Computed values

With r2SCAN meta-GGA, we obtain for the (111) surface of Zr3Mo8SiO32 [C2] a specific surface energy of 0.5 J/m2.
With r2SCAN meta-GGA, we obtain for the (101) surface of Ca4Hg3Sb [I4/mmm] a specific surface energy of 0.7 J/m2.
Calculations on the (01-15) surface of Y2Pt3Cu [R-3m] with r2SCAN meta-GGA yield a specific surface energy of 1.5 J/m2.
Calculations on the (011̄) surface plane of MgS₂O₇ [P1̄, No. 2] with r2SCAN meta-GGA yield a specific surface energy of 0.3 J/m2.
Calculations on the (001) surface plane of yttrium molybdenum oxide (Y₅Mo₂O₁₂) [C2, No. 5] with r²SCAN+U+rVV10 (remark: may be polar) yield a specific surface energy of 1.7 J/m2.
With r2SCAN meta-GGA, we obtain for the (012) surface of NbCoSi [Pnma] (no spin) a specific surface energy of 2.9 J/m2.
Calculations on the (102) surface plane of strontium germanide (Sr₅Ge₃) [I4/mcm, No. 140] with r²SCAN+rVV10 yield a specific surface energy of 0.8 J/m2.
Calculations on the (213̄1) surface plane of intermetallic HoNiAl [P6̄2m, No. 189] (ISPIN = 1) with r2SCAN meta-GGA yield a specific surface energy of 1.6 J/m2.
Calculations on the (202̄5) surface plane of intermetallic Zr₂IrAl₃ [R3̄m, No. 166] with r2SCAN meta-GGA yield a specific surface energy of 2.1 J/m2.
With r2SCAN meta-GGA, we obtain for the (210) surface plane of hafnium palladium germanide (HfPdGe) [Pnma, No. 62] a specific surface energy of 1.6 J/m2.
With r2SCAN meta-GGA, we obtain for the (101̄4) surface plane of dysprosium platinum arsenide (DyPtAs) [P6₃/mmc, No. 194] a specific surface energy of 1.1 J/m2.
Calculations on the (001) surface plane of Ag₂Al₂TeSe₃ [C2, No. 5] with r²SCAN+rVV10 yield a specific surface energy of 0.5 J/m2.
Calculations on the (110) surface of Pb5Hf5O14 [P1] with r²SCAN+U+rVV10 (remark: may be polar) yield a specific surface energy of 1.1 J/m2.
With r2SCAN meta-GGA, we obtain for the (011) surface plane of calcium bismuth tantalum oxide (CaBiTaO₅) [P2₁/c, No. 14] a specific surface energy of 0.8 J/m2.
Calculations on the (201) surface plane of intermetallic Ag₃Al₅ [Cm, No. 8] with r²SCAN+rVV10 yield a specific surface energy of 1.1 J/m2.
Calculations on the (011̄5) surface plane of cerium protactinium oxide (CePa₂O₇) [R3̄m, No. 166] with r2SCAN meta-GGA yield a specific surface energy of 1.0 J/m2.
Calculations on the (11-1) surface of Cu2CdGeTe2Se2 [C2] with r2SCAN meta-GGA (remark: may be polar) yield a specific surface energy of 0.4 J/m2.
With r2SCAN meta-GGA, we obtain for the (211) surface plane of zinc titanium oxide (Zn₂TiO₄) [Imma, No. 74] a specific surface energy of 1.1 J/m2.
Calculations on the (100) surface plane of Tl₂Ag₂GeTe₄ [Fmm2, No. 42] with r2SCAN meta-GGA yield a specific surface energy of 0.1 J/m2.
Calculations on the (101̄3) surface plane of zirconium nickel silicide (Zr₂Ni₃Si) [P6₃/mmc, No. 194] (ISPIN = 1) with r2SCAN meta-GGA yield a specific surface energy of 2.2 J/m2.
With r2SCAN meta-GGA, we obtain for the (023) surface plane of lanthanum aluminum nitride (La₂AlN₃) [C2/c, No. 15] a specific surface energy of 1.2 J/m2.
Calculations on the (102̄) surface plane of barium platinum phosphide (BaPt₂P₃) [P2₁/c, No. 14] with r2SCAN meta-GGA yield a specific surface energy of 0.9 J/m2.
Calculations on the (331) surface plane of La₂Zr₂O₇ pyrochlore with r²SCAN+rVV10 yield a specific surface energy of 1.4 J/m2.
With r²SCAN+rVV10, we obtain for the (110) surface of AgCdInS3 [Cc] a specific surface energy of 0.5 J/m2.